When Co2SiB2 in Immm is calculated with r2SCAN meta-GGA, the theoretical bandgap energy is 0.00 eV.
We ran r2SCAN meta-GGA on a (101)-oriented surface of Ta3TiLiN5 in C2/m and found that its surface energy per unit area is 2.25 J/m^2.
When vacancy-ordered double perovskite TiCs2I6 is calculated with r2SCAN meta-GGA, the density ρ is 4.52 g/cc, the energy above the convex hull of competing phases is -46 meV per atom and the crystal binding energy relative to isolated atoms is 2.84 eV per atom.
We ran r2SCAN meta-GGA on Zr5Cd4PbB8 in R3m and found that its magnetic moment per atom is 0.00 Bohr magnetons per atom.
When CrSi2-type NbGe2 is calculated with DFT (PBEsol), the volume is 15.9 Å³/atom.
When GaZn2LiO4 in I-4 is calculated with r2SCAN meta-GGA, the high-frequency dielectric constant ε∞ (r2SCAN) is 3.63.
We ran r2SCAN meta-GGA on a (100)-oriented surface of Bi8Ge3O18 in P1 and found that its surface energy per unit area is 0.46 J/m^2.
We ran r2SCAN meta-GGA on a (043)-oriented surface of PtRe5B in Cmcm and found that its surface energy per unit area is 3.13 J/m^2.
When GaCu6Ni5 in P63 is calculated with r2SCAN meta-GGA, the density ρ is 9.26 g/cc, the energy above the convex hull of competing phases is 37 meV per atom, the crystal binding energy relative to isolated atoms is 4.18 eV per atom and the DOS at EF is 0.61 per eV per atom.
We ran r2SCAN+rVV10 on Cs12Bi3CuO11 in P1 and found that its E_f is -1.45 eV per atom.
When Nb6Si2O11 in P-3m1 is calculated with HSE06 hybrid DFT, the theoretical smallest direct band-gap energy Eg,dir is 0.80 eV.
When a (10-14)-oriented surface of Al4Pd3Ge in R3m is calculated with r2SCAN meta-GGA, the surface energy per unit area is 1.16 J/m^2.
We ran r2SCAN+rVV10 on Cs2WO3F4 in P-1 and found that its magnetic moment per atom is 0.00 Bohr magnetons per atom.
We ran r2SCAN+rVV10 on As2S5 in Fdd2 and found that its density ρ is 2.67 g/cc, its energy above the convex hull of competing phases is 65 meV per atom and its crystal binding energy relative to isolated atoms is 3.13 eV per atom.
We ran r2SCAN meta-GGA on CuNi2Si in I4/mmm and found that its bulk modulus K is 218 GPa.
When a (01-11)-oriented surface of hexagonal La2O2S in P-3m1 is calculated with r2SCAN+rVV10, the ionisation potential from a semi-local functional is 5.33 eV and the electron affinity at the semilocal level is 1.99 eV.
We ran r2SCAN meta-GGA on SnLa3N in R-3m and found that its surface energy weighted by Wulff facet area fractions is 0.83 J/m^2, its relative area of the most exposed facet family in the Wulff construction is 30 %, its equilibrium morphology flatness is 1, its elongation of the crystal's equilibrium form is 1.19, its Wulff crystal sphericity is 0.95 and its E_form (5 nm NP) is -0.945 eV per atom.
When ReTeSeCl4 in I-4 is calculated with r2SCAN meta-GGA, the high-frequency dielectric constant ε∞ (r2SCAN) is 4.30.
When SbAs3O6 in P212121 is calculated with r2SCAN+rVV10, the surface energy weighted by Wulff facet area fractions is 0.27 J/m^2, the relative area of the most exposed facet family in the Wulff construction is 63 %, the equilibrium morphology flatness is 1.67, the Wulff crystal sphericity is 0.80 and the E_form (5 nm NP) is -1.264 eV per atom.
When a (10-10)-oriented surface of Al2GaN3 in P3m1 is calculated with r2SCAN meta-GGA, the surface energy per unit area is 2.22 J/m^2.
We ran r2SCAN+rVV10 on GdIn17As6Se36 in P1 and found that its shear modulus is 14 GPa and its Young's modulus is 37 GPa.
We ran HSE06 hybrid DFT on W2BiYN6 in R3 and found that its theoretical bandgap energy is 2.09 eV.
We ran r2SCAN meta-GGA on Sr3GeO5 in P4/ncc and found that its magnetic moment per atom is 0.00 Bohr magnetons per atom.
We ran HSE06+D3 on AsP3S6 in P21/m and found that its E_f is -0.15 eV per atom.